{"compound": "rhombohedral ordered Mg₀.₂₅Cd₀.₂₅Zn₀.₅O", "space_group": "R3m, no. 160", "method": "MACE-MPA-0 (machine-learned potential)", "shear modulus (VRH average) [GPa]": 32.41, "Young's modulus (Voigt–Reuss–Hill average) [GPa]": 88.24, "C11 [GPa]": 159.8, "C12 [GPa]": 77.27, "C13 [GPa]": 71.67, "C33 [GPa]": 194.8}
{"compound": "orthorhombic AlNi₆Mn₅", "space_group": "Immm, no. 71", "method": "MACE-MPA-0 (machine-learned potential)", "shear modulus (VRH average) [GPa]": 57.77, "Young's modulus (Voigt–Reuss–Hill average) [GPa]": 154.2, "Poisson's ratio (Voigt–Reuss–Hill average)": 0.334, "longitudinal sound velocity vl (polycrystalline) [km s⁻¹]": 5.663, "polycrystalline shear wave velocity [km s⁻¹]": 2.825, "elastic-constant Debye temperature TD [K]": 406.6}
{"compound": "rhombohedral CdPd₃Mg₄", "space_group": "R3̄m, no. 166", "method": "PET-MAD-S 1.6 (machine-learned potential)", "shear modulus (VRH average) [GPa]": 28.06, "Young's modulus (Voigt–Reuss–Hill average) [GPa]": 75.62, "C11 [GPa]": 140.4, "C12 [GPa]": 63.00, "C13 [GPa]": 45.28, "C33 [GPa]": 155.5}
{"compound": "orthorhombic InCr₂NbB₄", "space_group": "Pmmm, no. 47", "method": "PET-OMat-S (machine-learned potential)", "shear modulus (VRH average) [GPa]": 87.42, "Young's modulus (Voigt–Reuss–Hill average) [GPa]": 223.4, "Poisson's ratio (Voigt–Reuss–Hill average)": 0.278, "longitudinal sound velocity vl (polycrystalline) [km s⁻¹]": 6.355, "polycrystalline shear wave velocity [km s⁻¹]": 3.524, "elastic-constant Debye temperature TD [K]": 534.2}
{"compound": "tetragonal CdPb₃Se₄", "space_group": "P4/mmm, no. 123", "method": "MACE-MPA-0 (machine-learned potential)", "shear modulus (VRH average) [GPa]": 21.93, "Young's modulus (Voigt–Reuss–Hill average) [GPa]": 56.54, "C11 [GPa]": 69.52, "C12 [GPa]": 38.36, "C13 [GPa]": 22.36, "C33 [GPa]": 97.62}
{"compound": "Pd4Mn5", "space_group": "Immm", "method": "MACE-MPA-0 (machine-learned potential)", "remark": "not the ground state", "shear modulus (VRH average) [GPa]": 41.44, "Young's modulus (Voigt–Reuss–Hill average) [GPa]": 107.8, "Poisson's ratio (Voigt–Reuss–Hill average)": 0.300, "longitudinal sound velocity vl (polycrystalline) [km s⁻¹]": 4.105, "polycrystalline shear wave velocity [km s⁻¹]": 2.194, "elastic-constant Debye temperature TD [K]": 295.8}
{"compound": "Cs2BaZn2Se4", "space_group": "C2/m", "method": "BEEF-vdW", "shear modulus (VRH average) [GPa]": 10.53, "Young's modulus (Voigt–Reuss–Hill average) [GPa]": 26.40, "Poisson's ratio (Voigt–Reuss–Hill average)": 0.254, "longitudinal sound velocity vl (polycrystalline) [km s⁻¹]": 2.670, "polycrystalline shear wave velocity [km s⁻¹]": 1.533}
{"compound": "orthorhombic CuHSe", "space_group": "Ama2, no. 40", "method": "GGA-PBEsol", "shear modulus (VRH average) [GPa]": 10.71, "Young's modulus (Voigt–Reuss–Hill average) [GPa]": 29.80, "median energy of optical transitions [eV]": 3.550, "Poisson's ratio (Voigt–Reuss–Hill average)": 0.392, "longitudinal sound velocity vl (polycrystalline) [km s⁻¹]": 3.323}
{"compound": "rhombohedral Re₆Fe₇", "space_group": "R3̄m, no. 166", "method": "PET-OMat-S (machine-learned potential)", "shear modulus (VRH average) [GPa]": 129.8, "Young's modulus (Voigt–Reuss–Hill average) [GPa]": 333.4, "C11 [GPa]": 445.6, "C12 [GPa]": 175.6, "C13 [GPa]": 152.7, "C33 [GPa]": 465.8}
{"compound": "tetragonal Fe₂HfSr₃O₉", "space_group": "P4/mmm, no. 123", "method": "SevenNet-l3i5 (machine-learned potential)", "shear modulus (VRH average) [GPa]": 73.26, "Young's modulus (Voigt–Reuss–Hill average) [GPa]": 186.8, "C11 [GPa]": 248.3, "C12 [GPa]": 90.76, "C13 [GPa]": 82.35, "C33 [GPa]": 238.3}
{"compound": "HfPt2S2Se4", "space_group": "Cm", "method": "PET-OMat-S+D3(BJ) (machine-learned potential)", "shear modulus (VRH average) [GPa]": 18.19, "Young's modulus (Voigt–Reuss–Hill average) [GPa]": 46.96, "Poisson's ratio (Voigt–Reuss–Hill average)": 0.291}
{"compound": "tetragonal PbK₂Br₆", "space_group": "I4/m, no. 87", "method": "GGA-PBEsol", "shear modulus (VRH average) [GPa]": 4.51, "Young's modulus (Voigt–Reuss–Hill average) [GPa]": 12.18, "C11 [GPa]": 18.74, "C12 [GPa]": 8.78, "C13 [GPa]": 11.56}
{"compound": "tetragonal InRh₆Ir", "space_group": "P4/mmm, no. 123", "method": "GGA-PBEsol", "shear modulus (VRH average) [GPa]": 134.7, "Young's modulus (Voigt–Reuss–Hill average) [GPa]": 344.9, "C11 [GPa]": 415.8, "C12 [GPa]": 194.8, "C13 [GPa]": 188.8, "C33 [GPa]": 381.2}
{"compound": "CaCd2AsSb", "space_group": "P3m1", "system": "on the lattice of CaMg2AsSb", "method": "PET-OMat-S (machine-learned potential)", "shear modulus (VRH average) [GPa]": 23.36, "Young's modulus (Voigt–Reuss–Hill average) [GPa]": 60.35, "C11 [GPa]": 87.53, "C12 [GPa]": 36.90, "C13 [GPa]": 29.12, "C33 [GPa]": 72.82}
{"compound": "monoclinic ordered Hg₀.₆Zn₀.₄Te", "space_group": "Cm, no. 8", "method": "Stillinger-Weber (force field)", "shear modulus (VRH average) [GPa]": 16.46, "Young's modulus (Voigt–Reuss–Hill average) [GPa]": 44.16, "Poisson's ratio (Voigt–Reuss–Hill average)": 0.341, "longitudinal sound velocity vl (polycrystalline) [km s⁻¹]": 3.074, "polycrystalline shear wave velocity [km s⁻¹]": 1.508, "elastic-constant Debye temperature TD [K]": 159.8}
{"compound": "orthorhombic Sn₂CdPbS₄", "space_group": "Imma, no. 74", "method": "PET-OMat-S (machine-learned potential)", "shear modulus (VRH average) [GPa]": 23.67, "Young's modulus (Voigt–Reuss–Hill average) [GPa]": 62.15, "Poisson's ratio (Voigt–Reuss–Hill average)": 0.313, "longitudinal sound velocity vl (polycrystalline) [km s⁻¹]": 3.874, "polycrystalline shear wave velocity [km s⁻¹]": 2.021, "elastic-constant Debye temperature TD [K]": 231.6}